Calculated properties

hexagonal SrCaP2 (space group P-62m, #189) by r²SCAN+rVV10 -> rms thermal displacement of Sr atoms parallel to c at 298 K 0.088 Å, 298 K rms displacement ⟨u_⊥c²⟩^(1/2) of strontium atoms 0.090 Å, rms thermal displacement of Ca atoms parallel to c at 298 K 0.093 Å, 298 K rms displacement ⟨u_⊥c²⟩^(1/2) of calcium atoms 0.091 Å, rms thermal displacement of P atoms parallel to c at 298 K 0.086 Å, 298 K rms displacement ⟨u_⊥c²⟩^(1/2) of phosphorus atoms 0.095 Å
tetragonal La5InSe8 (space group I-4, #82) by r²SCAN and r²SCAN+rVV10 -> ordinary refractive index 3.091, refractive index for polarisation parallel to the c-axis 3.026
orthorhombic sodium iron trifluoride (space group Cmcm, #63), at T = 300 K by r²SCAN+U -> lattice thermal conductivity κL in the a direction 2.8 W/(m K), lattice thermal conductivity along the b axis 1.8 W/(m K), κph ∥ c 2.8 W/(m K)
alpha-KHF2 (space group I4/mcm), electrons by r²SCAN + SOC -> peak relaxation-time-normalized power factor at 300 K 3.2 ×10¹⁰ W/(m K² s), peak relaxation-time-normalized power factor at 600 K 8.9 ×10¹⁰ W/(m K² s), peak relaxation-time-normalized power factor at 900 K 16 ×10¹⁰ W/(m K² s)